Computed values

Compound & Space group & System & Theory & Remark & Result \\
\hline
Al$_3$Sc & Pm$\bar{3}$m & F$_{i}$-Vac$_{Sc}$ pair & r2SCAN + defect scattering theory & not checked against measurements & residual resistivity in the dilute limit 22.2 μΩ cm per at.% \\
Si$_2$V & P6$_2$22 & P on Si's site near Si on V's site & LAK + defect scattering theory & not checked against measurements; only the initial slope, as a whole at.% may add far less & residual resistivity in the dilute limit (averaged over directions) 69.3 μΩ cm per at.% \\
Al$_3$Ni & Pnma & rearranged defect that replaces one Al with N & LAK + defect scattering theory & not checked against measurements & residual resistivity in the dilute limit (averaged over directions) 55.6 μΩ cm per at.% \\
SiZr$_2$ & I4/mcm & rearranged configuration of C initially on the Zr site & r2SCAN + defect scattering theory & not checked against measurements; a host atom left its site as it relaxed & residual resistivity in the dilute limit (averaged over directions) 62.2 μΩ cm per at.%; residual resistivity in the dilute limit (along a) 76.9 μΩ cm per at.%; residual resistivity in the dilute limit (along c) 32.7 μΩ cm per at.% \\
CoSi & P2$_1$3 & additional atom of phosphorus, having taken the site of one Si, which it pushed off & RPBE + defect scattering theory & not checked against measurements; only the initial slope, as a whole at.% may add far less; may not be converged with the cell's size; less reliable, as a host atom has left its site & residual resistivity in the dilute limit 2340 μΩ cm per at.% \\
Ta2Si & I4/mcm & interstitial O next to a vacancy of Ta & LAK + defect scattering theory & not checked against measurements; spin-orbit coupling would change it & residual resistivity in the dilute limit (averaged over directions) 63.6 μΩ cm per at.% \\
Cu & Fm-3m & interstitial N next to a vacancy of Cu & RPBE + defect scattering theory & - & residual resistivity in the dilute limit 9.89 μΩ cm per at.% \\
Al$_3$Cu$_2$ & P$\bar{3}$m1 & N at a vacancy of Cu near Cu on Al's site, replacing one 2d Al atom & LAK + defect scattering theory & not checked against measurements & residual resistivity in the dilute limit (averaged over directions) 39.0 μΩ cm per at.% \\
CaSi & Cmcm & O$_{i}$-Vac$_{Ca}$ pair & r2SCAN + defect scattering theory & not checked against measurements; only metastable, as the same atoms are lower as a pair & residual resistivity in the dilute limit (averaged over directions) 58.6 μΩ cm per at.%; residual resistivity in the dilute limit (along a) 59.7 μΩ cm per at.%; residual resistivity in the dilute limit (along b) 82.3 μΩ cm per at.%; residual resistivity in the dilute limit (along c) 34.0 μΩ cm per at.% \\
Ni2Al3 & P-3m1 & interstitial Ru next to a vacancy of Al, vacancy on the 2d Al site, in a hole beside the vacant site & RPBE + defect scattering theory & not checked against measurements & residual resistivity in the dilute limit (averaged over directions) 26.2 μΩ cm per at.% \\
AlZr$_3$ & Pm$\bar{3}$m & C$_{i}$-Vac$_{Al}$ pair & PBEsol + defect scattering theory & not checked against measurements; probably only metastable against splitting into two defects & residual resistivity in the dilute limit 16.7 μΩ cm per at.% \\
HfSi & Pnma & interstitial C next to a vacancy of Hf & RPBE + defect scattering theory & not checked against measurements; only the initial slope, as a whole at.% may add far less; spin-orbit coupling would change it; another form may be the real one & residual resistivity in the dilute limit (averaged over directions) 133 μΩ cm per at.% \\
Al$_4$Ca & I4/mmm & O$_{i}$-Vac$_{Ca}$ pair & LAK + defect scattering theory & not checked against measurements & residual resistivity in the dilute limit (averaged over directions) 40.9 μΩ cm per at.% \\
Al$_3$Y & P6$_3$/mmc & Cl$_{i}$-Vac$_{Y}$ pair & LAK + defect scattering theory & not checked against measurements; another form may be the real one & residual resistivity in the dilute limit (averaged over directions) 53.2 μΩ cm per at.% \\
SiTi & Pnma & C$_{i}$-Vac$_{Ti}$ pair, in a hole beside the vacant site & LAK + defect scattering theory & not checked against measurements; only the initial slope, as a whole at.% may add far less & residual resistivity in the dilute limit (averaged over directions) 109 μΩ cm per at.% \\
Al$_8$Mo$_3$ & C2/m & C$_{i}$-Vac$_{Al}$ pair, vacancy on the 4i Al site whose nearest neighbor is Al at 2.68 Å, cell with β = 101° & r2SCAN + defect scattering theory & not checked against measurements; only the initial slope, as a whole at.% may add far less; may not be converged with the cell's size; it's magnetic in only some functionals & residual resistivity in the dilute limit (averaged over directions) 2600 μΩ cm per at.%; residual resistivity in the dilute limit (along a) 1680 μΩ cm per at.%; residual resistivity in the dilute limit (along b) 4830 μΩ cm per at.%; residual resistivity in the dilute limit (along c) 1530 μΩ cm per at.% \\
LaSi$_2$ & I4$_1$/amd & N$_{i}$-Vac$_{Si}$ pair, in a hole beside the vacant site & PBEsol + defect scattering theory & not checked against measurements & residual resistivity in the dilute limit (averaged over directions) 29.1 μΩ cm per at.% \\
Al$_3$Zr$_4$ & P6/mmm & O$_{i}$-Vac$_{Al}$ pair & r2SCAN + defect scattering theory & not checked against measurements & residual resistivity in the dilute limit (averaged over directions) 34.5 μΩ cm per at.%; residual resistivity in the dilute limit (along a) 47.6 μΩ cm per at.%; residual resistivity in the dilute limit (along c) 8.22 μΩ cm per at.% \\
AlCu & C2/m & nitrogen displaced off-center from the copper lattice site, the 4i Cu site whose nearest neighbor is Al at 2.38 Å, cell with β = 125° & LAK + defect scattering theory & not checked against measurements; another form may be the real one; another form has nearly the same energy & residual resistivity in the dilute limit (averaged over directions) 20.0 μΩ cm per at.% \\
Nb3Al & Pm-3n & rearranged defect that began as C on Nb's site & RPBE + defect scattering theory & not checked against measurements; the lattice has imaginary phonons in one or more functionals; may not be converged with the cell's size; a host atom left its site as it relaxed; may depend on the cell's size & residual resistivity in the dilute limit 62.3 μΩ cm per at.% \\
AlCu$_3$ & Pmmn & O$_{i}$-Vac$_{Cu}$ pair, vacancy on the 4e Cu site, with the a axis shorter than b & LAK + defect scattering theory & not checked against measurements & residual resistivity in the dilute limit (averaged over directions) 13.0 μΩ cm per at.% \\
AlIr & Pm$\bar{3}$m & N$_{i}$-Vac$_{Al}$ pair & r2SCAN + defect scattering theory & not checked against measurements; only metastable, as the same atoms are lower as a pair & residual resistivity in the dilute limit 40.4 μΩ cm per at.% \\
Al$_5$Mo & R$\bar{3}$c & N$_{i}$-Vac$_{Al}$ pair, vacancy on the 18e Al site & r2SCAN + defect scattering theory & not checked against measurements; probably only metastable against splitting into two defects & residual resistivity in the dilute limit (averaged over directions) 30.6 μΩ cm per at.%; residual resistivity in the dilute limit (along a) 33.0 μΩ cm per at.%; residual resistivity in the dilute limit (along c) 25.9 μΩ cm per at.% \\